Computed values

With DD-r2SCAN, we obtain for the Ge_Ga-V_Ga complex in hexagonal gallium mononitride (total spin moment of 1 μB in the -1 charge state and 0 μB in the -2 charge state) a mass-weighted displacement ΔQ between the charge states (-1/-2) of 1.63 amu^½ Å and a largest displacement of an atom between the charge states (-1/-2) of 0.10 Å.
Calculations on the Ti_In-V_In complex in c-diindium trioxide (at In sites with 6 O neighbors (average 2.18 Å) and 6 O neighbors (average 2.19 Å), spin moment 2 μB in the +2 charge state and 1 μB in the +1 charge state) with r2SCAN meta-GGA (remark: the same atoms are lower as another defect; one charge would lose its carrier to a band) yield a mass-weighted displacement ΔQ between the charge states (+2/+1) of 2.04 amu^½ Å and a largest displacement of an atom between the charge states (+2/+1) of 0.12 Å.
Calculations on the Mg_Si-P_C complex in 4H-carborundum in P63mc, #186 (on the quasi-cubic site of C and the quasi-cubic site of Si, net spin 3 μB at charge +2 and 2 μB at charge +1) with r2SCAN meta-GGA (remark: the spin is unsure; one charge would lose its carrier to a band) yield a mass-weighted displacement ΔQ between the charge states (+2/+1) of 0.79 amu^½ Å and a largest displacement of an atom between the charge states (+2/+1) of 0.07 Å.
With r2SCAN meta-GGA, we obtain for the P_N defect in wurtzite aluminium nitride in P63mc, #186 (total spin moment of 0 μB in the +2 charge state and 1 μB in the +1 charge state, with a metastable structure in the +2 charge state) (remark: one charge would lose its carrier to a band) a mass-weighted displacement ΔQ between the charge states (+2/+1) of 5.97 amu^½ Å and a largest displacement of an atom between the charge states (+2/+1) of 0.75 Å.
With HSE06 hybrid DFT, we obtain for a Tc substitutional on Zn in B4 zinc oxide (net spin moment: 2 μB for charge +3, 1 μB for charge +2) (remark: the spin is unsure) a mass-weighted displacement ΔQ between the charge states (+3/+2) of 2.07 amu^½ Å and a largest displacement of an atom between the charge states (+3/+2) of 0.09 Å.
Calculations on the Ge_Si-Te_Si complex in diamond cubic elemental silicon (total spin moment of 1 μB in the +1 charge state and 0 μB in the 0 charge state) with DD-r2SCAN (remark: depends on the cell's size) yield a mass-weighted displacement ΔQ between the charge states (+1/0) of 0.41 amu^½ Å and a largest displacement of an atom between the charge states (+1/0) of 0.04 Å.
Calculations on the Zn_Zr defect in monoclinic zirconium(IV) oxide in P21/c, #14 (total spin moment of 2 μB in the +2 charge state and 1 μB in the +1 charge state) with DD-r2SCAN (remark: the same atoms are lower as another defect; one charge is never the lowest (negative U)) yield a mass-weighted displacement ΔQ between the charge states (+2/+1) of 3.53 amu^½ Å and a largest displacement of an atom between the charge states (+2/+1) of 0.34 Å.
With HSE06 hybrid DFT, we obtain for Os on Ga's site in β-Ga2O3 in C2/m (on the Ga site with 6 O neighbours at a mean 2.00 Å, net spin 2 μB at charge +1 and 1 μB at charge 0) a mass-weighted displacement ΔQ between the charge states (+1/0) of 1.26 amu^½ Å and a largest displacement of an atom between the charge states (+1/0) of 0.10 Å.
With r2SCAN meta-GGA, we obtain for the Os_Ti defect in rutile (titanium(IV) oxide) (total spin moment of 1 μB in the -1 charge state and 0 μB in the -2 charge state) (remark: the spin is unsure; depends on the cell's size) a mass-weighted displacement ΔQ between the charge states (-1/-2) of 1.75 amu^½ Å and a largest displacement of an atom between the charge states (-1/-2) of 0.08 Å.